How well do first-principles methods describe L21 HfCu2Al?

Lattice constant a. Calculations give 6.134 Å with PBEsol and 6.16 Å with r²SCAN. Experiment gives 6.172 Å (L2_1 (Heusler)).